DFT results

LDA run on RuB (ruthenium monoboride) [Immm] finished: density of states within about 0.2 eV of the Fermi level = 0.310 states/eV per atom, mean Fermi velocity = 6.147 10⁵ m/s
LDA run on LaGa2Si2(10-11) surface [P-3m1], 13.0 Å film finished: density of states within about 0.2 eV of the Fermi level = 0.318 states/eV per atom
r2SCAN run on Y6CoCu5(001) surface [Immm], 7.2 Å film (remark: doubtful) finished: density of states within about 0.2 eV of the Fermi level = 0.818 states/eV per atom
PBEsol run on La4Te3S [R-3m] finished: density of states within about 0.2 eV of the Fermi level = 0.621 states/eV per atom, shear modulus (Hill average) = 28.81 GPa, Young's modulus (Hill average) = 75.56 GPa, elastic constant C11 = 103.2 GPa, elastic constant C12 = 36.92 GPa, elastic constant C13 = 58.48 GPa
HSE06 run on CoNiCu6(11-20) surface [P3m1], 3.7 Å film finished: density of states within about 0.2 eV of the Fermi level = 0.251 states/eV per atom, spin polarisation near the Fermi level = -3.44 %, largest spin moment on one atom = 2.089 μB
r2SCAN run on orthorhombic Pt3Si(100) surface, 11.0 Å film finished: density of states within about 0.2 eV of the Fermi level = 0.422 states/eV per atom
PBEsol run on TaNb4Se2S2 [C2/m] finished: density of states within about 0.2 eV of the Fermi level = 0.498 states/eV per atom, shear modulus (Hill average) = 66.90 GPa, Young's modulus (Hill average) = 172.6 GPa, Poisson's ratio (Hill average) = 0.290, longitudinal speed of sound in a polycrystal = 5.264 km/s, transverse speed of sound in a polycrystal = 2.862 km/s
PBEsol run on Ba3Ga2Ge2(010) surface [Immm], 5.0 Å film finished: density of states within about 0.2 eV of the Fermi level = 0.990 states/eV per atom
LDA run on WRh [Pmma], (100) surface, 6.6 Å film finished: density of states within about 0.2 eV of the Fermi level = 0.983 states/eV per atom
HISS run on HfTiPd4Al2 [P-6m2], (11-20) surface, 4.2 Å film finished: density of states within about 0.2 eV of the Fermi level = 0.558 states/eV per atom
r2SCAN run on Ni3CuAl2(100) surface [Cmmm], 5.2 Å film finished: density of states within about 0.2 eV of the Fermi level = 0.696 states/eV per atom
SCAN+rVV10 run on Rh2AgSi(110) surface [P4/mmm], 8.1 Å film finished: density of states within about 0.2 eV of the Fermi level = 0.706 states/eV per atom
PBEsol run on Mo2CoB2, (100) slab, about 11 Å thick, with Rh for the outermost Co finished: density of states within about 0.2 eV of the Fermi level = 0.709 states/eV per atom
r2SCAN run on Pd4Ag(110) surface [Immm], 9.0 Å film finished: density of states within about 0.2 eV of the Fermi level = 1.637 states/eV per atom
PBEsol run on FeCoNi3(11-20) surface [R3m], 6.1 Å film finished: density of states within about 0.2 eV of the Fermi level = 1.125 states/eV per atom, spin polarisation near the Fermi level = -71.48 %, largest spin moment on one atom = 2.969 μB
rev-vdW-DF2 run on InBiS2 [P21/m] finished: density of states within about 0.2 eV of the Fermi level = 0.155 states/eV per atom
LDA run on Ti5Ni3 [P4/mmm] finished: density of states within about 0.2 eV of the Fermi level = 1.116 states/eV per atom
r2SCAN+D3(BJ) run on delta-Pd2Al3 [P-3m1], (11-20) surface, 6.3 Å film (remark: doubtful: the k-mesh, or the interpolation on it, may be too coarse) finished: density of states within about 0.2 eV of the Fermi level = 0.443 states/eV per atom
r2SCAN-L run on Ti4FeNi(100) surface [Cmmm], 8.4 Å film finished: density of states within about 0.2 eV of the Fermi level = 1.028 states/eV per atom
PBEsol run on Ag2Cu3 [I4/mmm] finished: density of states within about 0.2 eV of the Fermi level = 0.295 states/eV per atom, shear modulus (Hill average) = 35.17 GPa, Young's modulus (Hill average) = 97.49 GPa, elastic constant C11 = 186.6 GPa, elastic constant C12 = 106.6 GPa, elastic constant C13 = 138.0 GPa
HSE06 run on NbMoN [P4/nmm] finished: density of states within about 0.2 eV of the Fermi level = 0.247 states/eV per atom
GAM run on TiCo2Se3 [P21/m], 2D sheet, 1 layer (remark: doubtful) finished: density of states within about 0.2 eV of the Fermi level = 0.722 states/eV per atom
PBEsol+SOC run on UCoSn [P-62m] finished: density of states within about 0.2 eV of the Fermi level = 1.708 states/eV per atom, largest spin moment on one atom = 1.652 μB, largest orbital moment on one atom, in size = 1.944 μB
HSE06 run on MgNi2In, (10-10) slab, about 11 Å thick (on the ordered crystal's own axes), with Tl for the outermost In finished: density of states within about 0.2 eV of the Fermi level = 0.454 states/eV per atom